## UCuGe (uranium copper germanide) (P-6m2), (11-20) surface, film thickness 4.1 Å
GGA-PBEsol results
net magnetic moment μ: 0.79 μB/atom

## Sr2ZnPAs (P21/m), (100) surface, 21.1 Å film
HSE results
surface energy γ: 0.39 J/m²

## AgBiOSe (P4/nmm), (101) surface, 3.7 Å film
GGA-PBEsol results
VBM depth below vacuum: 4.40 eV

## YNi4GaAl2 intermetallic (R-3m), (11-20) surface, film thickness 6.0 Å
HISS results
remark: doubtful: it includes the strain energy of another functional's geometry
surface energy γ: 1.73 J/m²